Within r2SCAN, La5Ag4 (C2/m, No. 12) is found to have a log moment slope with log volume of 0.97 and a hydrostatic bulk modulus of 43.7 GPa.

ZrMnSi2 (Pbam, No. 55) was studied in r2SCAN, where its log moment slope with log volume equals 2.20 and its hydrostatic bulk modulus equals 135 GPa.

V2FeCoIr2Al2 (P-4m2, No. 115) was studied in r2SCAN, where its log moment slope with log volume equals 1.44 and its hydrostatic bulk modulus equals 213 GPa.

Y2MnNi3Ga4 (P-4m2, No. 115) was studied in r2SCAN, where its log moment slope with log volume equals 0.63 and its hydrostatic bulk modulus equals 109 GPa.

Fe2NiAuN (P4/mmm, No. 123) was studied in r2SCAN, where its log moment slope with log volume equals 0.69 and its hydrostatic bulk modulus equals 188 GPa.

Within r2SCAN, FeNi3Rh2 (C2/m, No. 12) is found to have a log moment slope with log volume of 0.69 and a hydrostatic bulk modulus of 216 GPa.

Sc6NiRu2 (Fmmm) was studied in r2SCAN, where its log moment slope with log volume equals -2.89 and its hydrostatic bulk modulus equals 72.7 GPa.

Within r2SCAN+U, La2Fe2O7 (Fd-3m, No. 227) is found to have a log moment slope with log volume of 0.31 and a hydrostatic bulk modulus of 165 GPa.

ZnMn2S4 (Fd-3m, No. 227) was studied in r2SCAN, where its log moment slope with log volume equals 0.49 and its hydrostatic bulk modulus equals 83.3 GPa.

La3Co2Ga2 (Immm, No. 71) was studied in r2SCAN, where its log moment slope with log volume equals 1.96 and its hydrostatic bulk modulus equals 56.9 GPa.

Within r2SCAN, Sm2CoGe2 (C2/m) (remark: 4f moments left out) is found to have a log moment slope with log volume of 1.32 and a hydrostatic bulk modulus of 81.3 GPa.

Ni2MnAl (I4/mmm, No. 139) was studied in r2SCAN, where its log moment slope with log volume equals 0.54 and its hydrostatic bulk modulus equals 164 GPa.

Sc3Ag2 (I4/mmm) was studied in r2SCAN, where its log moment slope with log volume equals -0.45 and its hydrostatic bulk modulus equals 77.7 GPa.

CaLaGe (P-62m) was studied in r2SCAN, where its log moment slope with log volume equals 0.27 and its hydrostatic bulk modulus equals 48.2 GPa.

SrCu2GaS4 (I-42m) was studied in r2SCAN, where its log moment slope with log volume equals 1.48 and its hydrostatic bulk modulus equals 61.6 GPa.

Ca5Sn3O (I4/mcm, No. 140) was studied in r2SCAN, where its log moment slope with log volume equals -1.38 and its hydrostatic bulk modulus equals 36.8 GPa.